- LaGa4Ge2 (space group C2), (010) surface: r²SCAN surface energy γ 0.62 J m⁻²
- Ru15IrSi16 (space group Fm-3m): r²SCAN magnetic moment per atom 0.00 μB per atom
- zinc iridium sulfide ZnIr₂S₄ (space group No. 12), (001)-oriented surface, alternative termination: r²SCAN (remark: may be polar) surface energy γ 0.64 J m⁻²
- Fe-Al compound Fe₅Al₈ (space group No. 217): r²SCAN shear modulus G 55 GPa, Young's modulus 144 GPa
- Na₅IO₆ (space group No. 12): r²SCAN shear modulus G 38 GPa, Young's modulus 95 GPa
- K2VSbS5 (space group P21/m): r2SCAN+rVV10 D_calc 2.75 g/cm^3, energy relative to competing phases 12 meV atom⁻¹, cohesive energy 3.80 eV atom⁻¹
- MgPtTeO6 (space group P-31c): HSE06 theoretical direct band gap 4.05 eV
- magnesium platinum boride Mg₂Pt₆B (space group No. 225): r²SCAN magnetic moment per atom 0.00 μB per atom
- copper magnesium indium sulfide CuMg₂InS₄ (space group No. 121): r²SCAN magnetic moment per atom 0.00 μB per atom
- YW2MoO8 (space group P2/c): r2SCAN+U D_calc 7.66 g/cm^3, energy relative to competing phases 63 meV atom⁻¹
- Ta₂Zr₃Si₃C (space group No. 193), (112̄2)-oriented surface: r²SCAN work function 3.81 eV
- TaMgLaCaO₆ (space group No. 7), (110)-oriented surface: r²SCAN surface energy γ 1.45 J m⁻²